Calculated properties

| Crystal | Space group | Case | experiment | Theory | Remark | Result |
|---|---|---|---|---|---|---|
| rhombohedral Rb₄K₂CdP₂Te | R3̄m | - | - | r²SCAN | - | volume 42.5 Å³/atom |
| rhombohedral Mg₅P₂Te₂ | R3̄m | - | - | r2SCAN+rVV10 | - | calculated least direct gap 2.25 eV |
| monoclinic FeAlO₃ | C2/m | - | FeAlO3 (orthorhombic, Pna21): saturation moment per atom 0.08 μB (powder, approximate, spontaneous magnetization per Fe) | r2SCAN+U | - | largest atomic moment 3.73 μB; magnetisation 0.00 T; lead of parallel spins over the best other order -162 meV per magnetic atom |
| monoclinic NiB₂O₄ | C2/c | - | - | r2SCAN+U | - | shear modulus 89 GPa; Young's modulus 226 GPa |
| Cu2FeGaRh2O7 | R3m | - | - | r2SCAN+U+rVV10 | - | density 6.48 g/cm³; energy above competing phases 56 meV/atom |
| tetragonal AuInTe₂ | P4₂/mbc | - | - | r2SCAN+rVV10 | - | volume 30.3 Å³/atom |
| NbV2O6 | P21212 | - | - | r2SCAN+U | - | volume 10.7 Å³/atom |
| Y3AlN4 | P-421c | - | - | r²SCAN | - | density 5.08 g/cm³; energy above competing phases 322 meV/atom; cohesive energy 5.94 eV/atom |
| trigonal MnAuNbS₄ | P3m1 | - | - | HSE06+D3 | the magnetic order is undecided | net moment 0.00 μB/atom |
| cubic HfFe₁₁Co₄Be₃₂ | F4̄3m | - | - | r²SCAN | - | largest atomic moment 2.75 μB; magnetisation 0.87 T; size of the spin polarisation at Fermi level 14 %; lead of parallel spins over the best other order 45 meV per magnetic atom |
| CuGa3O6 | Ia-3 | - | - | r²SCAN | - | largest atomic moment 1.01 μB; magnetisation 0.00 T; lead of parallel spins over the best other order -34 meV per magnetic atom |
| monoclinic Nb₅CrC₅ | Cm | double counting: fixed, bands: pbesol, kelvin: 600 | - | PBEsol+DMFT at 600 K with a fixed double counting | - | magnetic ions' share of the states at the poorer edge of the gap by DMFT, taken as 0 if there is no gap or a wide band sets it 0.00 % |